Computed values

Compound & Space group & Theory & Absorption of a small sphere in water (400 to 700 nm) [μm²/μm³] & Absorption of a small sphere in water (700 to 1350 nm) [μm²/μm³] \\
\hline
MgRh$_{6}$Sb$_{4}$ & No. 187 & r2SCAN & 14 & 5.5 \\
Ta$_{4}$PtSi & No. 124 & r2SCAN & 10 & 4.3 \\
Mg$_{4}$PdCu & No. 97 & r2SCAN & 18 & 2.9 \\
ZrTi2AgC & P4/mmm & r2SCAN & 15 & 4.9 \\
ZrPd$_{6}$Zn$_{5}$ & No. 65 & r2SCAN & 14 & 5.2 \\
Sc2Ru5AlSi2 & P4/mbm & r2SCAN & 11 & 7.7 \\
Ca$_{4}$SiP & No. 123 & r2SCAN & 9.5 & 2.5 \\
Fr3MnH6 & Fm-3m, #225 & r2SCAN & 2.8 & 14 \\
Ba3ZnFe2O9 & P-3m1 & r2SCAN+U & 18 & 16 \\
BaAg$_{2}$Au$_{3}$ & No. 63 & r2SCAN & 27 & 5.0 \\
YMgGa$_{6}$ & No. 123 & r2SCAN & 6.8 & 2.0 \\
Hf$_{6}$CoP$_{2}$ & No. 189 & r2SCAN & 14 & 4.3 \\